Calculated properties

Crystal & System & Method & Remark & Result \\
\hline
unsupported 6-cation-layer (100) slab cleaved from ferroelectric o-HfO2 (Pca21) & polarization axis c, 1×2 in-plane supercell, no surface passivation, 1 Hf replaced by Be plus 1 O vacancy per 51 Å², substitution in the cation layer nearest the surface & PBEsol on r2SCAN+rVV10 geometries & not checked against measurements; the doped film is only metastable & solution energy per Be, taking up wurtzite BeO and giving off monoclinic HfO2 0.200 eV per Be; change in vacuum-level offset upon doping (face nearer the dopants minus far face) 0.03 eV \\
a free-standing (100) film of 6 cation layers cut from polar orthorhombic (Pca21) Hf0.5Zr0.5O2 & polar axis c, Hf and Zr in alternate planes, 1×2 cell, bare, doped with 1 Be for Hf and 1 O vacancy per 51 Å² cell, dopants in the outermost cation layer at the face with the lower vacuum level before doping & r2SCAN+rVV10 & not checked against measurements & solution energy per Be, taking up wurtzite BeO and giving off monoclinic HfO2 0.233 eV per Be; vacuum-level offset relative to its undoped value (high-E_vac face minus low-E_vac face, labelled prior to doping) 0.02 eV \\